1. Cu7 In1 Pd24 S14 (Cm), (001) face: the study of adsorption in HSE06+D4 (starting from r²SCAN's structures) energy of adsorption of hydrogen from D4-corrected HSE06 -0.40 eV
2. Ag4 B1 Pt5 (Cm): r²SCAN net spin moment 0.00 μB/atom
3. In17 S36 Sb6 Ta1 (Pm): HSEsol calculated band gap with SOC 0.57 eV, mass density 4.86 g cm⁻³, decomposition energy (negative if stable) 60 meV atom⁻¹
4. Hf2 O10 Pb3 (Pbcn): r²SCAN V/N 13.1 Å³ per atom
5. Cs3Ga2AsSe3 (Pnma), (101) surface: band alignment in G0W0 (on r²SCAN's bands) (remark: about 0.5 eV more on a face of like energy) G0W0 ionization potential 3.78 eV, EA (G0W0, most stable surface) 0.93 eV
6. Br5 Ca4 P1 (C2/m), Na(Ca): r²SCAN+rVV10, against HSE06's band edges depth of the impurity acceptor level above the top of the valence band 0.75 eV, depth of the defect's deepest level from the nearer band edge 0.75 eV
7. Ba4 S9 Ta2 (P2/c): r²SCAN V/N 27.9 Å³ per atom
8. ScTiNiSi2 (Pmmn), (001) surface, no spin: r²SCAN surface formation energy 1.96 J/m^2
9. NaSrScMoO6 (Pc): r²SCAN modulus of elasticity in shear 79 GPa, tensile modulus 200 GPa
10. BaLaCuTiO6 (P4/mmm): r²SCANh ΔHf -2.83 eV atom⁻¹
11. Be1 Cd1 Se2 (Pna21), carriers: holes: HSE06 with spin-orbit coupling where it matters, at 300 K hole density-of-states effective mass (HSE06) 0.68 mₑ
12. Br3 I1 Th1 (C2/m): HSE06+D3 net spin moment 0.00 μB/atom
13. O2 Rb2 (Immm): r²SCAN mass density 3.81 g cm⁻³, decomposition energy (negative if stable) -93 meV atom⁻¹, energy of cohesion 2.92 eV atom⁻¹; vs experiment: density = 3.6 g/cm³
14. Hf1 Ru3 Ti2 (P-3m1): r²SCAN mass density 10.47 g cm⁻³, decomposition energy (negative if stable) 33 meV atom⁻¹, energy of cohesion 6.58 eV atom⁻¹, total density of states (TDOS) at EF 0.22 per eV per atom
15. AgMn14S14I (I-4): HSE net spin moment 0.00 μB/atom
16. Al1 Be2 Cu1 S4 (Pmn21): r²SCAN ΔHf -1.07 eV atom⁻¹
17. Ca5Ge2HI (I4/mcm): r²SCAN V/N 27.3 Å³ per atom
18. Cu5 O23 Ru1 V6 Zn1 (P21): r²SCAN+U+rVV10 net spin moment 0.19 μB/atom
19. SiTe2 (Fdd2), (110) surface: r²SCAN+rVV10 surface formation energy 0.37 J/m^2
20. Ac1 C2 Ni1 (Cc), (10-1) face, nonmagnetic calculation: r²SCAN surface formation energy 0.93 J/m^2
21. As7 Ni7 Rh1 S1 Se8 (P1): r²SCAN V/N 16.8 Å³ per atom
22. B1 Li1 S4 Zn2 (Pna21): HSE calculated energy gap 3.90 eV
23. Gd1 O1 (P3m1): r²SCAN+rVV10, from the elastic constants longitudinal sound velocity vl (polycrystalline average) 4.27 km s⁻¹, polycrystalline shear wave velocity vs 2.17 km s⁻¹, ΘD (elastic) 279 K
24. HgScAlSiO6 (C2): r²SCAN mass density 5.45 g cm⁻³, energy of cohesion 5.74 eV atom⁻¹